r2SCAN+rVV10 predicts that RbPrTe4 (space group P4/nbm) (at 300 K) has a median MFP of heat-carrying phonons of 18 nm, a median speed of heat-carrying phonons of 1.6 km s⁻¹ and a thermal-conductivity-weighted median phonon lifetime of 9.8 ps.
r2SCAN+rVV10 predicts that BiAl2Se4 (space group P4/nnc) (at 600 K) has a median MFP of heat-carrying phonons of 28 nm, a median speed of heat-carrying phonons of 1.8 km s⁻¹ and a thermal-conductivity-weighted median phonon lifetime of 20 ps.
r2SCAN+rVV10 predicts that CsYCdSe$_{3}$ (space group Cmcm, #63) (at T = 600 K) has a median MFP of heat-carrying phonons of 4.4 nm, a median speed of heat-carrying phonons of 1.5 km s⁻¹ and a thermal-conductivity-weighted median phonon lifetime of 3.4 ps.
r2SCAN+U+rVV10 predicts that TiOCl (space group Pmmn, #59) (at T = 600 K) has a median MFP of heat-carrying phonons of 9.2 nm, a median speed of heat-carrying phonons of 3.5 km s⁻¹ and a thermal-conductivity-weighted median phonon lifetime of 2.8 ps.
r²SCAN gives Ti$_{2}$Ni$_{2}$AlSb (space group I$\bar{4}$2d, #122) (at T = 300 K) a median MFP of heat-carrying phonons of 91 nm, a median speed of heat-carrying phonons of 3.5 km s⁻¹ and a thermal-conductivity-weighted median phonon lifetime of 21 ps.
r²SCAN gives spinel MgRh$_{2}$O$_{4}$ (space group Fd$\bar{3}$m, #227) (at T = 600 K) a median MFP of heat-carrying phonons of 73 nm, a median speed of heat-carrying phonons of 3.4 km s⁻¹ and a thermal-conductivity-weighted median phonon lifetime of 21 ps.
r²SCAN gives CeVO$_{4}$Cl (space group C2/m, #12) (at T = 600 K) a median MFP of heat-carrying phonons of 5.8 nm, a median speed of heat-carrying phonons of 2.9 km s⁻¹ and a thermal-conductivity-weighted median phonon lifetime of 1.9 ps.
r2SCAN+rVV10 predicts that Ca$_{4}$BiSbO (space group I4mm, #107) (at T = 300 K) has a median MFP of heat-carrying phonons of 48 nm, a median speed of heat-carrying phonons of 2.4 km s⁻¹ and a thermal-conductivity-weighted median phonon lifetime of 20 ps.
r²SCAN gives ScAlCO (space group R$\bar{3}$m, #166) (at T = 600 K) a median MFP of heat-carrying phonons of 22 nm, a median speed of heat-carrying phonons of 5.2 km s⁻¹ and a thermal-conductivity-weighted median phonon lifetime of 3.8 ps.
r²SCAN gives Cr$_{2}$S$_{3}$ (space group P2$_{1}$/m, #11) (at T = 600 K) a median MFP of heat-carrying phonons of 28 nm, a median speed of heat-carrying phonons of 3.1 km s⁻¹ and a thermal-conductivity-weighted median phonon lifetime of 8.2 ps.
r²SCAN predicts that YBiO$_{4}$ (space group P2$_{1}$/c, #14) (at T = 600 K) has a median MFP of heat-carrying phonons of 8.4 nm, a median speed of heat-carrying phonons of 2.6 km s⁻¹ and a thermal-conductivity-weighted median phonon lifetime of 2.8 ps.
r²SCAN predicts that Ag$_{2}$CdO$_{4}$ (space group I4$_{1}$/amd, #141) (at T = 600 K) has a median MFP of heat-carrying phonons of 12 nm, a median speed of heat-carrying phonons of 3.5 km s⁻¹ and a thermal-conductivity-weighted median phonon lifetime of 2.6 ps.
r2SCAN+U gives Mg$_{2}$FeAsO$_{6}$ (space group R3, #146) (at T = 300 K) a median MFP of heat-carrying phonons of 49 nm, a median speed of heat-carrying phonons of 4.5 km s⁻¹ and a thermal-conductivity-weighted median phonon lifetime of 9.4 ps.
r²SCAN predicts that A-type Eu$_{2}$O$_{3}$ (space group P$\bar{3}$m1, #164) (at T = 300 K) has a median MFP of heat-carrying phonons of 22 nm, a median speed of heat-carrying phonons of 2.9 km s⁻¹ and a thermal-conductivity-weighted median phonon lifetime of 7.5 ps.
r²SCAN gives SrSnV$_{2}$O$_{8}$ (space group C2/c, #15) (at T = 600 K) a median MFP of heat-carrying phonons of 3.1 nm, a median speed of heat-carrying phonons of 2.5 km s⁻¹ and a thermal-conductivity-weighted median phonon lifetime of 1.2 ps.
r²SCAN predicts that GeS$_{2}$ (space group I$\bar{4}$2d, #122) (at T = 600 K) has a median MFP of heat-carrying phonons of 18 nm, a median speed of heat-carrying phonons of 2.2 km s⁻¹ and a thermal-conductivity-weighted median phonon lifetime of 7.6 ps.
r²SCAN gives cubic CdIn$_{2}$S$_{4}$ (at T = 300 K) a median MFP of heat-carrying phonons of 160 nm, a median speed of heat-carrying phonons of 2.6 km s⁻¹ and a thermal-conductivity-weighted median phonon lifetime of 69 ps.
r²SCAN gives MnFeGe (space group P-3m1) (at 600 K) a median MFP of heat-carrying phonons of 2.8 nm, a median speed of heat-carrying phonons of 2.6 km s⁻¹ and a thermal-conductivity-weighted median phonon lifetime of 1.0 ps.
r²SCAN predicts that NiGa2S4 (space group C2) (at 600 K) has a median MFP of heat-carrying phonons of 15 nm, a median speed of heat-carrying phonons of 2.8 km s⁻¹ and a thermal-conductivity-weighted median phonon lifetime of 5.2 ps.
r²SCAN predicts that KCr$_{3}$S$_{5}$ (space group C2/m, #12) (at T = 600 K) has a median MFP of heat-carrying phonons of 10 nm, a median speed of heat-carrying phonons of 2.7 km s⁻¹ and a thermal-conductivity-weighted median phonon lifetime of 3.8 ps.
r²SCAN gives Sr$_{3}$TiGe$_{2}$O$_{9}$ (space group P$\bar{3}$m1, #164) (at T = 600 K) a median MFP of heat-carrying phonons of 5.2 nm, a median speed of heat-carrying phonons of 3.8 km s⁻¹ and a thermal-conductivity-weighted median phonon lifetime of 1.7 ps.
r²SCAN predicts that ordered Hf$_{0.25}$Zr$_{0.75}$O$_{2}$ (space group I$\bar{4}$2m, #121) (at T = 300 K) has a median MFP of heat-carrying phonons of 1.6 nm, a median speed of heat-carrying phonons of 3.5 km s⁻¹ and a thermal-conductivity-weighted median phonon lifetime of 0.40 ps.
r²SCAN gives Ca$_{4}$GeP$_{4}$ (space group P4$_{2}$/nmc, #137) (at T = 300 K) a median MFP of heat-carrying phonons of 51 nm, a median speed of heat-carrying phonons of 3.2 km s⁻¹ and a thermal-conductivity-weighted median phonon lifetime of 15 ps.
r2SCAN+rVV10 predicts that Na$_{2}$CdTeS (space group P3m1, #156) (at T = 300 K) has a median MFP of heat-carrying phonons of 13 nm, a median speed of heat-carrying phonons of 1.7 km s⁻¹ and a thermal-conductivity-weighted median phonon lifetime of 7.3 ps.